Computed values

r2SCAN + SOC gives electrons in SrCa2BN3 [P4/mmm] (remark: The undoped crystal's own electrons and holes change the coefficient by 10 μV/K or more up to 10¹⁸ per cm³ at 600 K and up to 10¹⁹ at 900 K, and the second set's often at heavier doping and lower temperature too. Those values hang on the gap, and on giving electrons and holes the same relaxation time. r2SCAN usually makes a gap too narrow. HSE06 gives these bands a gap of 0.87 eV) a largest ratio of power factor to scattering time at 300 K of 2.6 ×10¹⁰ W/(m K² s), a largest ratio of power factor to scattering time at 600 K of 7.0 ×10¹⁰ W/(m K² s) and a largest ratio of power factor to scattering time at 900 K of 12 ×10¹⁰ W/(m K² s).
HSE06 + SOC gives holes in SrGeO3 [Pm-3m] a largest ratio of power factor to scattering time at 300 K of 30 ×10¹⁰ W/(m K² s), a largest ratio of power factor to scattering time at 600 K of 65 ×10¹⁰ W/(m K² s) and a largest ratio of power factor to scattering time at 900 K of 89 ×10¹⁰ W/(m K² s).
HSE06 + SOC gives valence-band holes in AgSrTeF [P4/nmm] a largest ratio of power factor to scattering time at 300 K of 5.5 ×10¹⁰ W/(m K² s), a largest ratio of power factor to scattering time at 600 K of 18 ×10¹⁰ W/(m K² s) and a largest ratio of power factor to scattering time at 900 K of 34 ×10¹⁰ W/(m K² s).
HSE06 + SOC predicts that holes in KCdSb [P4/nmm] has a maximum PF/τ at 600 K with a Seebeck coefficient of at least 100 μV/K in magnitude of 14 ×10¹⁰ W/(m K² s) and a maximum PF/τ at 900 K with a Seebeck coefficient of at least 100 μV/K in magnitude of 31 ×10¹⁰ W/(m K² s).